We ran GGA-PBE on a sheet of Hf4ZrS10 (+3% uniaxial strain in its plane, at right angles to a shortest lattice vector) and found that its electron affinity χ is 5.21 eV.

We ran rev-vdW-DF2 on AgLiTa2S6 in Cmmm (at 3 GPa) and found that its electronic density of states near the Fermi level (within about 0.2 eV) is 0.216 states/eV per atom.

We ran GGA-PBEsol on anatase (TiO2) and found that its ΔE relative to Pbca is -6.96 meV atom⁻¹.

When a two-dimensional structure of Fe2SSe (uniaxially strained by -1.5% along a shortest lattice vector) is calculated with r²SCAN (remark: doubtful: the k-mesh, or the interpolation on it, may be too coarse), the work function Φ is 4.55 eV.